[DFT-PBEsol] BaCe2ZnS5 in I4/mcm, no. 140, substitutional Se impurity at the S site (4-fold site), 1 in 20: M_tot per cell = 8 Bohr magnetons, maximum site-projected spin moment = 0.900 Bohr magnetons
[PBEsol+SOC] Mg2InAl3O8 in C2/m, no. 12, substitutional Co impurity at the Al site (4-fold site), 1 in 6: M_tot per cell = 3.998 Bohr magnetons, maximum site-projected spin moment = 2.844 Bohr magnetons, maximum absolute local orbital moment = 0.101 Bohr magnetons
[r²SCAN+rVV10] HgZn2S2Te in P3m1, no. 156, substitutional Sb impurity at the Te site (next to 4 Zn), 1 in 8 (remark: doubtful): M_tot per cell = 0.336 Bohr magnetons, maximum site-projected spin moment = 0.079 Bohr magnetons
[DFT-PBEsol] La2Cl5At in Pm, neutral Cl vacancy (site 5 of 5), 32-atom cell: M_tot per cell = 1 Bohr magnetons, maximum site-projected spin moment = 0.134 Bohr magnetons
[DFT-r2SCAN] monoclinic InTaO4, substitutional C impurity at the O site (next to 1 In and 2 Ta), 1 in 16: M_tot per cell = 2 Bohr magnetons, maximum site-projected spin moment = 1.171 Bohr magnetons
[DFT-r2SCAN] Cu2MoO5 in C2/m, no. 12, neutral O vacancy (4-fold site), 32-atom cell: M_tot per cell = 6 Bohr magnetons, maximum site-projected spin moment = 0.646 Bohr magnetons
[r²SCAN+D4] GaAl5P4As2 in P3m1, no. 156, neutral antisite Ga on the P sublattice (site 1 of 4), 36-atom cell (remark: doubtful: the moment doesn't fit the electron count, so bands are partly filled on this k-mesh): M_tot per cell = 1.75 Bohr magnetons, maximum site-projected spin moment = 0.301 Bohr magnetons
[rVV10] Zr5S2Se8 in C2/m, neutral Se vacancy (site 4 of 4), 30-atom cell (remark: doubtful: the moment doesn't fit the electron count, so bands are partly filled on this k-mesh): M_tot per cell = 0.999 Bohr magnetons, maximum site-projected spin moment = 0.106 Bohr magnetons
[r²SCAN+D3(BJ)] chalcopyrite AgInSe2, substitutional As impurity at the Se site, 1 in 20 (remark: doubtful: the moment doesn't fit the electron count, so bands are partly filled on this k-mesh): M_tot per cell = 0.780 Bohr magnetons, maximum site-projected spin moment = 0.234 Bohr magnetons
[HSE12s] Fe6CSi2 in P-62m, no. 189, substitutional As impurity at the Si site, 1 in 6: M_tot per cell = 57.2 Bohr magnetons, maximum site-projected spin moment = 3.357 Bohr magnetons
[DFT-r2SCAN] Cs2GeBr6 in Fm-3m, no. 225, neutral antisite Br on the Ge sublattice, 36-atom cell: M_tot per cell = 1 Bohr magnetons, maximum site-projected spin moment = 0.351 Bohr magnetons
[r²SCAN+rVV10] Bi6O3GeS5 in Cmme, no. 67, middle pair (remark: doubtful): M_tot per cell = 2 Bohr magnetons, maximum site-projected spin moment = 0.351 Bohr magnetons